non-crystalline In–Ga–Zn oxide with [In]:[Ga]:[Zn] = 1:1:2, Ga atom (with a share of the trapped electrons; neighbours O at 1.86, 1.94 and 2.00 Å; nearest metal Zn at 2.47 Å; 1.85 Å from the defect) at an O vacancy (charge 0; the missing O was bonded to 2 Ga and 1 Zn; nearest metals Zn at 1.5 Å, Ga at 1.8 Å, Ga at 2.1 Å, Zn at 3.1 Å and Zn at 3.3 Å) by r2SCAN ΔSCF (remark: not checked against measurements; a learned potential made the glass; includes a lasting rearrangement of the glass) -> Ga 2p XPS binding energy shift vs. the mean over Ga atoms in the defect-free film -0.52 eV
N in a subsurface interstitial site below the Si-terminated (021) surface of C49-TiSi2, axes a < c < b, 1.2 N atoms/nm², most stable site 2.37 to 4.73 Å deep by rev-vdW-DF2 (remark: the real surface would probably be partly covered by its own adatoms) -> maximal displacement magnitude among host atoms 0.39 Å, host-lattice strain energy 0.79 eV
Ni2Al3 (No. 164), unsupported nanowire of diameter 0.74 nm with its axis along [10-10], made, 22 atoms per repeat, as Al14Ni8 by PBEsol on rescaled r2SCAN geometries (remark: this method missed its lab check on elements' work functions; partly reconstructed from the ideal cut; a lower structure may have been missed; counted from a Fermi level inside its gap) -> work function 4.34 eV
anatase TiO2, Co-on-Ti substitution (Co(Ti)), charge +1, spin 1, about Cs symmetry, nucleus: O with 1 Co at 1.80 Å and 2 Ti at 2.20 to 2.40 Å, 1.8 Å from the atom with the most spin by PBEsol on HSE06 geometries (remark: a lower, rearranged state exists; another electronic state than HSE06's) -> isotropic hyperfine interaction with the oxygen-17 nucleus -11.5 MHz, axial component of the ¹⁷O hyperfine tensor, (A∥ − A_iso)/2 -29.3 MHz, e²qQ/h for ¹⁷O -1.81 MHz, Voronoi spin population of the atom 0.620 electrons
non-crystalline In–Ga–Zn oxide with [In]:[Ga]:[Zn] = 2:3:1, O atom (bonded to 3 Ga at 1.87 to 1.91 Å), defect-free, quenched sample 3 by r²SCAN (remark: such values missed their lab check; a learned potential made the glass) -> oxygen-17 quadrupolar coupling C_Q 6.05 MHz, quadrupolar asymmetry parameter ηQ 0.35
the reaction (CH3)2NNH2* → CH3N(CH2)NH2* + H* on Rh(111) precovered with 6.0 Cl per nm², 1.01 nm² cell by harmonic transition-state theory on r2SCAN+rVV10//rev-vdW-DF2 (remark: the same calculation in rev-vdW-DF2 missed its lab check on clean surfaces' barriers; any barrier to entering the layer is left out; the slab's lower magnetic state isn't used; may be too fast, as any rise to the separated fragments isn't counted) -> log10(sr) at 300 °C, with sr the reactive sticking coefficient without blocking by the layer 0.0
gaseous GaMe2(iPr-amd), name: (N,N'-diisopropylacetamidinato)dimethylgallium by binary-encounter-Bethe (BEB) theory on G0W0 levels//ωB97X-D3(BJ) (remark: not checked against measurements) -> electron energy at the ionization cross section maximum 74 eV
gas-phase reaction between Si(CH3)4 and atomic H yielding Si(CH2)(CH3)3 and H2 by abstraction by CCSD(T)//ωB97X-D3(BJ) -> enthalpy change from reactants to products at 298 K -12.3 kJ mol⁻¹
zircon-type HfSiO4, Bi-on-Hf substitution (Bi(Hf)), charge 0, spin 1/2, about D2d symmetry, nucleus: O with 1 Si at 1.63 Å, 1 Hf at 2.12 Å and 1 Bi at 2.35 Å, 2.35 Å from the atom with the most spin, mean of 4 alike by r2SCAN on HSE06 geometries -> e²qQ/h for ¹⁷O 2.99 MHz, Voronoi spin population of the atom 0.061 electrons
Mo3Si (Pm-3n), C trapped at a vacancy of Mo, C next to 1 Si and 5 Mo, including the vacancy's formation, C taken from diamond, removed Mo referred to the pure element by RPBE on rescaled r2SCAN geometries (remark: not checked against measurements) -> solution energy without ZPE correction 3.31 eV
hydroxylated monoclinic HfO2(-111), with 2.3 terminal OH and 2.3 bridging OH per nm², surface Hf atom (bonded to 5 O, and to O of the adsorbate; 1.5 Å below the adsorbate-free surface's top heavy atom) beside intact adsorbed HCHO, coverage 0.76 per nm² by r2SCAN+rVV10 (remark: a bond of the surface opens) -> d_min(Hf–O) 2.07 Å, d_max(Hf–O) 2.15 Å, Hf–O(ads) bond length 2.03 Å
near-interface O vacancy complexed with 2 H atoms for SiO2 on the polar faces of GaN, 1.4 Å into the amorphous SiO2 from interface 2, the N face, (000-1), of GaN against SiO2 by HSE06 (remark: one site in one model; includes a wider rearrangement of the stack; this method missed its lab check) -> +2/0 trap level above the GaN valence band edge 2.44 eV
MoS2 (No. 194), 2H polytype, in tension along [0001], other stresses relaxed by r2SCAN+rVV10 (remark: not checked against measurements) -> ε_eng at peak tensile stress 11.3 %
HfZrO4 (No. 7), Y-on-Zr substitution paired with an O monovacancy (Y(Zr)–V(O)), on the O site with 1 Hf + 2 Zr neighbours at a mean 2.11 Å, net spin 1 μB at charge +2 and 0 μB at charge +1 by HSE06 (remark: such energies were too low in their lab check) -> vertical transition energy for radiative electron capture, initial charge state +2 3.70 eV
CH3OH* dissociation to CH2OH* + H* on CO/Mo(321) with 9.0 CO species/nm², 1.11 nm² cell by harmonic transition-state theory on rev-vdW-DF2 (remark: this method missed its lab check on clean surfaces' barriers; the layer has a lower arrangement that the search missed; the search may have missed a lower arrangement of the layer) -> decadic logarithm of the forward rate coefficient in s⁻¹ at 200 °C 0.9, decadic logarithm of the forward rate coefficient in s⁻¹ at 300 °C 2.9, decadic logarithm of the forward rate coefficient in s⁻¹ at 400 °C 4.3
wurtzite AlN (No. 186), C-on-Al substitution (C(Al)), charge +2, Cs symmetry, local vibrational mode: the 2nd highest of 3 by PBEsol at r2SCAN's lattice -> harmonic vibrational frequency 1102 1/cm